Calculated properties

* low-density non-crystalline InGaZnO4 (mass density 5.53 g/cm³), O atom (bonded to 1 In and 2 Ga; 3.13 Å from the defect) at an O vacancy (charge 0; the missing O was bonded to 4 In; nearest metals In at 2.0 Å, In at 2.1 Å, In at 2.5 Å, In at 2.5 Å and Ga at 3.5 Å): LAK on r2SCAN geometries (remark: such values missed their lab check; a learned potential made the glass) quadrupole coupling C_Q of ¹⁷O 5.64 MHz